- CoPd2Au2Cu (Pm), +2% biaxial strain in the (001) plane, other dimensions held: DFT-PBE spin polarisation near the Fermi level -58.49 %, largest spin moment on one atom 2.008 μB, energy relative to the unstrained cell 11.70 meV/atom, mean in-plane stress, positive in tension 5.961 GPa
- trigonal FeCoO2 (P3m1, trigonal), -0.75% strain applied along the [0001] axis: vdW-DF-C09 magnetic moment 1.67 μB/atom
- beta-silicon carbide: DFT (LDA) calculated band gap 1.29 eV [experiment: band gap = 2.2 eV (β (cubic, diamond-type))]
- rhombohedral Sc2SeTe2 (R-3m, rhombohedral): rev-vdW-DF2 (remark: without LO-TO splitting) highest zone-center phonon 256 cm-1
- wurtzite aluminum arsenide: DFT-PBEsol elastic Debye temperature 374.5 K [experiment: AlAs (F-43m): Debye temperature = 416 K (single crystal)]
- ZrTi3Se8 (C222): GFN1-xTB (tight binding) volume 22.9 Å³/atom
- Hg2Cd2S3Se (P3m1): PET-OMAD-S (machine-learned potential) elastic constant C44 12.09 GPa, Poisson's ratio (Hill average) 0.381, longitudinal speed of sound in a polycrystal 3.434 km/s, transverse speed of sound in a polycrystal 1.507 km/s, elastic Debye temperature 171.3 K
- orthorhombic NbW3Se8 (Pmm2, orthorhombic): PBE+D3(BJ) density of states within about 0.4 eV of the Fermi level 0.265 states/eV per atom
- YNbN2Br2, sheet: DFT-PBE calculated smallest direct gap 0.955 eV
- GeBi4Te7 (P-3m1), -3% biaxial strain in the (0001) plane: GFN1-xTB (tight binding) volume 28.3 Å³/atom
- fluorite silicon dioxide: DFT-PBE energy relative to the C2/c structure 1280 meV/atom
- trigonal WMo3N4 (P-3m1, trigonal): PW91 density of states within about 0.2 eV of the Fermi level 0.372 states/eV per atom